{"formula": "a free-standing (100) film of 6 cation layers cut from polar orthorhombic (Pca21) HfO2", "case": "polar axis c, 1×2 cell, bare, doped with 1 Al for Hf and 1 F for O per 51 Å² cell, dopants in the second cation layer", "xc": "r²SCAN+rVV10", "remark": "not checked against measurements; includes a lasting rearrangement of the host", "effective coordination number averaged over Al sites": 5.9, "mean Al bond distance [angstrom]": 1.901, "average atoms-in-molecules (AIM) charge on aluminum [e]": 2.53, "⟨N_cat⟩ of F": 2, "mean F bond distance [angstrom]": 2.060, "average atoms-in-molecules (AIM) charge on fluorine [e]": -0.86}
{"formula": "freestanding ZrO₂ membrane with (111) faces and 6 cation layers, derived from the monoclinic P21/c polymorph", "case": "2 Zr of the outermost cation layer replaced by Al, with 1 O vacancy, per 49 Å² cell, no adsorbates", "xc": "r²SCAN+rVV10", "remark": "not checked against measurements", "effective coordination number averaged over Al sites": 3.95, "mean Al bond distance [angstrom]": 1.789, "average atoms-in-molecules (AIM) charge on aluminum [e]": 2.48, "shortest interatomic distance d(Al–Al) [angstrom]": 3.37, "d_min(Al–V_O) [angstrom]": 2.47, "average change in bond vectors far from the dopants [angstrom]": 0.01}